Relaxed structures from a DFT study of Mo on Au's site at the 1/2⟨110⟩ 60° dislocation in Au (Fm-3m)

They can include metastable forms and reference structures, such as a clean host or a free molecule. Learned potentials proposed many of the starting structures, and made any amorphous part.

The defect in the dipole's cell (Au629Mo, net moment 1.8 μB), relaxed in PBEsol with the first 423 atoms held:
630
Lattice="43.9403 0 -0.7218 1.2405 28.2963 0.7132 0 0 8.6613" pbc="T T T"
Au 20.598 1.246 -0.286
Au 22.343 3.484 -0.265
Au 42.462 10.467 -0.264
Au 44.093 12.923 -0.321
Au 29.203 5.614 -0.243
Au 34.266 5.583 -0.192
Au 24.117 5.735 -0.234
Au 30.933 7.942 -0.177
Au 25.957 8.037 -0.189
Au 40.888 8.031 -0.162
Au 37.557 10.347 -0.157
Au 39.202 12.779 -0.186
Au 41.219 1.049 -0.068
Au 39.33 5.637 -0.109
Au 35.922 7.942 -0.146
Au 32.637 10.303 -0.128
Au 27.719 10.375 -0.126
Au 42.842 3.41 -0.025
Au 24.541 12.894 -0.036
Au 21.354 15.452 0.074
Au 19.93 20.302 0.224
Au 3.418 10.666 0.269
Au 1.867 8.208 0.388
Au 1.799 15.387 0.369
Au 20.11 27.293 0.397
Au 0.494 5.775 0.713
Au 44.384 24.811 0.692
Au 2.457 1.239 0.805
Au 4.097 3.591 0.917
Au 7.662 1.351 1.085
Au 18.012 1.334 1.193
Au 12.848 1.4 1.218
Au 19.751 3.582 1.217
Au 31.735 5.588 1.218
Au 26.666 5.664 1.198
Au 21.545 5.822 1.233
Au 5.761 5.899 1.224
Au 43.357 8.107 1.224
Au 40.011 10.398 1.245
Au 41.647 12.837 1.196
Au 43.294 15.285 1.17
Au 9.334 3.659 1.262
Au 14.542 3.7 1.284
Au 36.798 5.597 1.295
Au 16.305 5.97 1.303
Au 33.429 7.931 1.283
Au 28.44 7.978 1.257
Au 38.409 7.977 1.301
Au 23.492 8.119 1.263
Au 18.646 8.322 1.307
Au 30.175 10.324 1.317
Au 35.1 10.313 1.308
Au 25.274 10.454 1.323
Au 43.805 1.14 1.448
Au 40.27 3.332 1.357
Au 41.872 5.698 1.374
Au 11.007 5.981 1.366
Au 9.122 8.33 1.445
Au 13.89 8.419 1.369
Au 20.42 10.669 1.357
Au 15.572 10.831 1.417
Au 22.11 13.006 1.426
Au 10.721 10.801 1.496
Au 12.356 13.234 1.533
Au 17.24 13.196 1.471
Au 18.917 15.545 1.533
Au 4.005 22.616 1.545
Au 2.067 27.171 1.468
Au 5.866 10.718 1.619
Au 7.485 13.149 1.627
Au 9.132 15.587 1.625
Au 14.023 15.634 1.564
Au 20.619 17.889 1.6
Au 10.79 18.008 1.618
Au 15.715 18.008 1.606
Au 7.477 20.34 1.625
Au 12.456 20.394 1.639
Au 9.081 22.722 1.625
Au 5.604 24.982 1.56
Au 7.237 27.334 1.633
Au 4.296 8.295 1.67
Au 4.246 15.476 1.737
Au 5.88 17.917 1.686
Au 2.531 20.204 1.712
Au 17.445 20.357 1.665
Au 14.144 22.739 1.703
Au 19.211 22.674 1.725
Au 10.732 25.063 1.705
Au 0.971 10.565 1.813
Au 2.598 13.026 1.765
Au 0.98 17.745 1.847
Au 20.953 24.951 1.775
Au 15.841 25.058 1.786
Au 12.407 27.382 1.825
Au 17.54 27.356 1.858
Au 43.414 27.073 2.108
Au 1.488 3.501 2.22
Au 3.093 5.848 2.314
Au 5.052 1.319 2.366
Au 20.598 1.246 2.601
Au 10.262 1.38 2.627
Au 22.343 3.484 2.622
Au 6.723 3.623 2.591
Au 29.203 5.614 2.644
Au 42.462 10.467 2.623
Au 44.093 12.923 2.566
Au 44.024 20.101 2.555
Au 15.429 1.388 2.66
Au 11.938 3.695 2.737
Au 17.148 3.66 2.698
Au 34.266 5.583 2.695
Au 24.117 5.735 2.653
Au 18.942 5.908 2.709
Au 30.933 7.942 2.711
Au 35.922 7.942 2.741
Au 25.957 8.037 2.698
Au 40.888 8.031 2.725
Au 21.054 8.219 2.725
Au 37.557 10.347 2.73
Au 39.202 12.779 2.701
Au 41.219 1.049 2.819
Au 39.33 5.637 2.779
Au 8.383 5.939 2.796
Au 13.651 5.997 2.784
Au 11.514 8.386 2.846
Au 16.263 8.397 2.781
Au 32.637 10.303 2.759
Au 27.719 10.375 2.761
Au 22.843 10.556 2.78
Au 17.998 10.77 2.828
Au 42.842 3.41 2.863
Au 13.146 10.839 2.897
Au 24.541 12.894 2.851
Au 19.678 13.114 2.891
Au 14.798 13.238 2.943
Au 1.439 22.538 2.922
Au 3.031 24.902 2.941
Au 6.713 8.3 2.967
Au 8.297 10.752 2.992
Au 9.92 13.196 3.019
Au 21.354 15.452 2.961
Au 11.576 15.624 3.033
Au 16.472 15.608 2.99
Au 18.173 17.963 3.049
Au 6.548 22.679 3.028
Au 4.653 27.264 2.984
Au 5.044 13.1 3.134
Au 6.69 15.538 3.118
Au 8.333 17.971 3.086
Au 13.252 18.023 3.052
Au 4.998 20.283 3.091
Au 19.93 20.302 3.111
Au 9.963 20.378 3.069
Au 14.952 20.387 3.098
Au 11.613 22.74 3.112
Au 8.168 25.039 3.072
Au 3.418 10.666 3.156
Au 3.428 17.845 3.199
Au 16.676 22.719 3.165
Au 18.393 25.019 3.232
Au 13.289 25.069 3.204
Au 9.827 27.364 3.191
Au 1.867 8.208 3.275
Au 1.799 15.387 3.256
Au 20.11 27.293 3.284
Au 14.975 27.384 3.3
Au 0.494 5.775 3.6
Au 44.384 24.811 3.579
Au 2.457 1.239 3.692
Au 4.097 3.591 3.804
Au 7.662 1.351 3.972
Au 18.012 1.334 4.08
Au 12.848 1.4 4.105
Au 19.751 3.582 4.104
Au 9.334 3.659 4.149
Au 31.735 5.588 4.105
Au 26.666 5.664 4.085
Au 21.545 5.822 4.12
Au 5.761 5.899 4.111
Au 28.44 7.978 4.144
Au 43.357 8.107 4.111
Au 40.011 10.398 4.132
Au 41.647 12.837 4.083
Au 43.294 15.285 4.057
Au 40.27 3.332 4.244
Au 14.542 3.7 4.171
Au 36.798 5.597 4.182
Au 16.305 5.97 4.191
Au 33.429 7.931 4.17
Au 38.409 7.977 4.188
Au 23.492 8.119 4.15
Au 18.646 8.322 4.194
Au 30.175 10.324 4.204
Au 35.1 10.313 4.195
Au 25.274 10.454 4.21
Au 20.42 10.669 4.245
Au 43.805 1.14 4.335
Au 41.872 5.698 4.261
Au 11.007 5.981 4.253
Au 9.122 8.33 4.332
Au 13.89 8.419 4.257
Au 15.572 10.831 4.304
Au 22.11 13.006 4.313
Au 10.721 10.801 4.383
Au 12.356 13.234 4.42
Au 17.24 13.196 4.358
Au 18.917 15.545 4.42
Au 4.005 22.616 4.433
Au 5.604 24.982 4.447
Au 2.067 27.171 4.355
Au 5.866 10.718 4.506
Au 7.485 13.149 4.514
Au 9.132 15.587 4.512
Au 14.023 15.634 4.451
Au 20.619 17.889 4.487
Au 10.79 18.008 4.505
Au 15.715 18.008 4.493
Au 7.477 20.34 4.512
Au 12.456 20.394 4.526
Au 9.081 22.722 4.512
Au 7.237 27.334 4.52
Au 4.296 8.295 4.557
Au 4.246 15.476 4.624
Au 5.88 17.917 4.573
Au 2.531 20.204 4.599
Au 17.445 20.357 4.552
Au 14.144 22.739 4.59
Au 19.211 22.674 4.612
Au 10.732 25.063 4.592
Au 0.971 10.565 4.7
Au 2.598 13.026 4.652
Au 0.98 17.745 4.734
Au 20.953 24.951 4.662
Au 15.841 25.058 4.673
Au 12.407 27.382 4.712
Au 17.54 27.356 4.746
Au 43.414 27.073 4.996
Au 1.488 3.501 5.107
Au 3.093 5.848 5.201
Au 5.052 1.319 5.253
Au 44.024 20.101 5.442
Au 20.598 1.246 5.488
Au 10.262 1.38 5.514
Au 15.429 1.388 5.547
Au 22.343 3.484 5.51
Au 6.723 3.623 5.478
Au 29.203 5.614 5.531
Au 24.117 5.735 5.54
Au 42.462 10.467 5.51
Au 44.093 12.923 5.453
Au 11.938 3.695 5.624
Au 17.148 3.66 5.586
Au 34.266 5.583 5.582
Au 18.942 5.908 5.596
Au 30.933 7.942 5.598
Au 35.922 7.942 5.628
Au 25.957 8.037 5.586
Au 40.888 8.031 5.612
Au 21.054 8.219 5.612
Au 32.637 10.303 5.647
Au 37.557 10.347 5.617
Au 27.719 10.375 5.648
Au 39.202 12.779 5.588
Au 41.219 1.049 5.706
Au 39.33 5.637 5.666
Au 8.383 5.94 5.683
Au 13.651 5.997 5.671
Au 11.514 8.386 5.733
Au 16.263 8.397 5.668
Au 22.843 10.556 5.667
Au 17.998 10.77 5.715
Au 24.541 12.894 5.738
Au 42.842 3.41 5.75
Au 13.145 10.839 5.784
Au 19.678 13.114 5.778
Au 14.798 13.238 5.83
Au 21.354 15.452 5.848
Au 1.439 22.538 5.809
Au 3.031 24.902 5.828
Au 6.713 8.3 5.855
Au 8.297 10.752 5.879
Au 9.92 13.196 5.906
Au 11.576 15.624 5.92
Au 16.472 15.608 5.877
Au 13.252 18.023 5.939
Au 18.173 17.963 5.936
Au 6.548 22.679 5.916
Au 4.653 27.264 5.871
Au 3.418 10.666 6.043
Au 5.044 13.1 6.021
Au 6.69 15.538 6.005
Au 8.333 17.971 5.973
Au 4.998 20.283 5.978
Au 19.93 20.302 5.998
Au 9.963 20.378 5.956
Au 14.952 20.387 5.985
Au 11.613 22.74 5.999
Au 8.168 25.039 5.959
Au 1.799 15.387 6.143
Au 3.428 17.845 6.086
Au 16.676 22.719 6.052
Au 18.393 25.019 6.119
Au 13.289 25.069 6.091
Au 9.827 27.364 6.078
Au 1.867 8.208 6.162
Au 20.11 27.293 6.171
Au 14.975 27.384 6.187
Au 0.494 5.775 6.487
Au 44.384 24.811 6.466
Au 2.457 1.239 6.579
Au 4.097 3.591 6.692
Au 7.662 1.351 6.859
Au 43.294 15.285 6.944
Au 18.012 1.334 6.968
Au 12.848 1.4 6.992
Au 19.751 3.582 6.991
Au 9.334 3.659 7.037
Au 31.735 5.588 6.992
Au 26.666 5.664 6.973
Au 21.545 5.822 7.007
Au 5.761 5.899 6.998
Au 28.44 7.978 7.031
Au 23.492 8.119 7.038
Au 43.357 8.107 6.999
Au 40.011 10.398 7.019
Au 41.647 12.837 6.971
Au 40.27 3.332 7.131
Au 14.542 3.7 7.058
Au 36.798 5.597 7.069
Au 41.872 5.698 7.149
Au 11.007 5.981 7.14
Au 16.305 5.97 7.078
Au 33.429 7.931 7.057
Au 38.409 7.977 7.075
Au 18.646 8.322 7.081
Au 13.89 8.419 7.144
Au 30.175 10.324 7.091
Au 35.1 10.313 7.083
Au 25.274 10.454 7.098
Au 20.42 10.669 7.131
Au 43.805 1.14 7.223
Au 9.122 8.33 7.219
Au 15.572 10.831 7.191
Au 22.11 13.006 7.2
Au 17.24 13.196 7.245
Au 2.067 27.171 7.242
Au 10.721 10.801 7.27
Au 12.356 13.234 7.307
Au 18.917 15.545 7.307
Au 14.023 15.634 7.338
Au 4.005 22.616 7.32
Au 5.604 24.982 7.334
Au 4.296 8.295 7.444
Au 5.866 10.718 7.393
Au 7.485 13.149 7.402
Au 9.132 15.587 7.399
Au 20.619 17.889 7.374
Au 10.79 18.008 7.392
Au 15.715 18.008 7.38
Au 7.477 20.34 7.399
Au 12.456 20.394 7.413
Au 17.445 20.357 7.439
Au 9.081 22.722 7.399
Au 7.237 27.334 7.407
Au 2.598 13.026 7.539
Au 4.246 15.476 7.511
Au 5.88 17.917 7.461
Au 2.531 20.204 7.486
Au 14.144 22.739 7.477
Au 19.211 22.674 7.499
Au 20.953 24.951 7.549
Au 10.732 25.063 7.479
Au 0.971 10.565 7.586
Au 0.98 17.745 7.621
Au 15.841 25.058 7.56
Au 12.407 27.382 7.599
Au 17.54 27.356 7.633
Au 43.414 27.073 7.883
Au 1.488 3.502 7.994
Au 5.052 1.319 8.14
Au 3.093 5.848 8.088
Au 44.024 20.101 8.33
Au 10.262 1.38 8.401
Au 15.429 1.388 8.434
Au 6.723 3.623 8.365
Au 11.938 3.695 8.511
Au 17.148 3.66 8.472
Au 18.942 5.908 8.483
Au 21.054 8.219 8.499
Au 8.383 5.939 8.569
Au 13.651 5.997 8.558
Au 11.514 8.386 8.62
Au 16.263 8.397 8.555
Au 22.843 10.556 8.554
Au 17.998 10.77 8.602
Au 6.713 8.3 8.741
Au 13.146 10.839 8.671
Au 19.678 13.114 8.665
Au 14.798 13.238 8.717
Au 1.439 22.538 8.695
Au 3.031 24.902 8.715
Au 8.297 10.752 8.766
Au 9.92 13.196 8.793
Au 11.576 15.624 8.807
Au 16.472 15.608 8.764
Au 13.252 18.023 8.826
Au 18.173 17.963 8.823
Au 9.963 20.378 8.843
Au 6.548 22.679 8.802
Au 8.168 25.039 8.846
Au 4.653 27.264 8.757
Au 5.044 13.1 8.908
Au 6.69 15.538 8.892
Au 8.333 17.971 8.86
Au 4.998 20.283 8.865
Au 14.952 20.387 8.872
Au 11.613 22.74 8.886
Au 16.676 22.719 8.939
Au 3.428 17.845 8.973
Au 18.393 25.019 9.006
Au 13.289 25.069 8.977
Au 9.827 27.364 8.965
Au 14.975 27.384 9.074
Au 30.897 0.95 -0.377
Au 25.761 1.044 -0.359
Au 36.051 0.958 -0.274
Au 27.48 3.314 -0.308
Au 32.586 3.258 -0.282
Au 37.71 3.282 -0.155
Au 40.848 15.216 -0.199
Au 42.471 17.647 -0.216
Au 29.423 12.727 -0.066
Au 34.316 12.701 -0.105
Au 35.973 15.122 -0.087
Au 37.594 17.568 -0.056
Au 31.097 15.095 -0.015
Au 26.218 15.232 0.034
Au 32.74 17.501 0.034
Au 39.174 20.025 -0.022
Au 27.902 17.573 0.097
Au 23.051 17.791 0.144
Au 29.625 19.94 0.144
Au 34.353 19.95 0.092
Mo 32.236 22.321 0.148
Au 37.462 22.377 0.129
Au 24.833 20.127 0.199
Au 26.967 22.427 0.212
Au 33.903 24.616 0.193
Au 28.712 24.68 0.227
Au 21.762 22.608 0.271
Au 39.141 24.69 0.316
Au 23.534 24.856 0.301
Au 30.442 26.944 0.265
Au 35.607 26.937 0.294
Au 25.276 27.091 0.323
Au 40.817 26.994 0.543
Au 42.774 22.466 0.584
Au 33.47 0.944 1.095
Au 28.333 0.977 1.066
Au 23.183 1.139 1.118
Au 30.033 3.276 1.137
Au 35.144 3.259 1.214
Au 24.919 3.387 1.15
Au 38.638 0.983 1.28
Au 36.761 12.732 1.305
Au 38.408 15.17 1.306
Au 40.023 17.602 1.32
Au 41.592 20.023 1.278
Au 31.87 12.696 1.363
Au 26.977 12.794 1.391
Au 33.536 15.097 1.396
Au 35.169 17.523 1.433
Au 28.654 15.138 1.454
Au 23.785 15.339 1.499
Au 30.323 17.503 1.514
Au 36.759 19.986 1.488
Au 25.473 17.674 1.566
Au 32 19.94 1.566
Au 27.239 20.014 1.616
Au 34.797 22.341 1.569
Au 29.66 22.365 1.6
Au 31.359 24.623 1.621
Au 22.396 20.228 1.661
Au 40.103 22.417 1.68
Au 24.341 22.521 1.691
Au 36.532 24.657 1.654
Au 26.129 24.753 1.707
Au 33.029 26.936 1.708
Au 27.862 27.003 1.734
Au 38.21 26.967 1.827
Au 22.69 27.198 1.807
Au 41.771 24.723 1.987
Au 25.763 1.044 2.529
Au 30.897 0.95 2.508
Au 36.051 0.959 2.613
Au 27.479 3.321 2.576
Au 32.587 3.257 2.604
Au 37.708 3.279 2.733
Au 40.848 15.216 2.688
Au 42.47 17.648 2.671
Au 29.422 12.726 2.822
Au 34.317 12.699 2.781
Au 35.973 15.124 2.8
Au 37.591 17.569 2.831
Au 31.096 15.092 2.872
Au 26.218 15.229 2.921
Au 32.743 17.488 2.923
Au 39.171 20.025 2.863
Au 27.896 17.568 2.984
Au 23.05 17.791 3.03
Au 29.618 19.931 3.033
Au 34.381 19.92 2.989
Au 32.235 22.344 3.016
Au 37.465 22.377 3.01
Au 24.834 20.127 3.087
Au 26.966 22.433 3.092
Au 28.741 24.674 3.106
Au 33.954 24.651 3.094
Au 30.448 26.945 3.15
Au 21.762 22.609 3.159
Au 39.146 24.692 3.202
Au 23.536 24.857 3.188
Au 35.621 26.949 3.181
Au 25.277 27.091 3.211
Au 40.82 26.996 3.43
Au 42.775 22.467 3.471
Au 33.471 0.947 3.983
Au 28.329 0.987 3.952
Au 23.183 1.14 4.004
Au 30.034 3.273 4.024
Au 24.919 3.388 4.037
Au 35.146 3.261 4.101
Au 38.64 0.983 4.168
Au 31.871 12.693 4.249
Au 36.76 12.731 4.192
Au 38.408 15.169 4.192
Au 40.022 17.603 4.207
Au 41.592 20.024 4.164
Au 26.978 12.796 4.279
Au 28.655 15.141 4.341
Au 33.537 15.083 4.285
Au 35.168 17.513 4.326
Au 23.785 15.341 4.386
Au 30.323 17.501 4.398
Au 36.772 19.988 4.383
Au 25.474 17.676 4.454
Au 31.992 19.923 4.451
Au 27.24 20.024 4.503
Au 22.395 20.228 4.548
Au 34.86 22.341 4.461
Au 29.581 22.362 4.501
Au 31.337 24.637 4.527
Au 36.549 24.662 4.544
Au 40.099 22.416 4.566
Au 24.344 22.523 4.577
Au 26.135 24.754 4.593
Au 33.025 26.942 4.594
Au 27.867 27.002 4.619
Au 38.216 26.97 4.714
Au 22.689 27.198 4.694
Au 41.771 24.722 4.876
Au 30.898 0.948 5.398
Au 25.761 1.045 5.415
Au 36.052 0.96 5.5
Au 27.479 3.319 5.468
Au 32.587 3.257 5.492
Au 37.709 3.281 5.62
Au 40.847 15.216 5.575
Au 42.47 17.648 5.557
Au 29.421 12.726 5.709
Au 34.318 12.696 5.672
Au 35.974 15.123 5.687
Au 37.593 17.568 5.719
Au 31.096 15.092 5.759
Au 26.218 15.229 5.808
Au 32.744 17.494 5.808
Au 39.175 20.025 5.754
Au 27.896 17.569 5.871
Au 23.051 17.79 5.917
Au 29.618 19.932 5.918
Au 34.38 19.926 5.857
Au 32.222 22.35 5.941
Au 37.461 22.376 5.911
Au 33.952 24.651 5.95
Au 24.835 20.128 5.972
Au 26.966 22.433 5.993
Au 21.763 22.609 6.045
Au 28.743 24.674 6.002
Au 30.447 26.947 6.039
Au 39.141 24.691 6.091
Au 23.535 24.857 6.075
Au 35.621 26.95 6.069
Au 25.276 27.092 6.097
Au 40.818 26.994 6.318
Au 42.773 22.467 6.358
Au 28.333 0.977 6.839
Au 33.469 0.944 6.872
Au 23.183 1.139 6.891
Au 30.033 3.275 6.911
Au 24.919 3.388 6.925
Au 35.145 3.259 6.989
Au 38.637 0.981 7.056
Au 31.87 12.694 7.136
Au 36.761 12.733 7.078
Au 38.408 15.17 7.081
Au 40.024 17.602 7.093
Au 41.593 20.023 7.053
Au 26.977 12.794 7.166
Au 28.654 15.139 7.228
Au 33.536 15.096 7.17
Au 35.169 17.52 7.216
Au 23.785 15.339 7.273
Au 30.323 17.504 7.283
Au 25.473 17.674 7.341
Au 31.997 19.945 7.338
Au 36.759 19.988 7.275
Au 27.238 20.015 7.392
Au 22.397 20.227 7.433
Au 34.79 22.348 7.355
Au 29.654 22.37 7.401
Au 31.36 24.625 7.435
Au 36.527 24.657 7.435
Au 40.101 22.416 7.452
Au 24.341 22.521 7.465
Au 26.129 24.752 7.478
Au 33.03 26.935 7.483
Au 27.862 27.003 7.502
Au 38.208 26.966 7.603
Au 22.689 27.198 7.581
Au 41.768 24.722 7.762
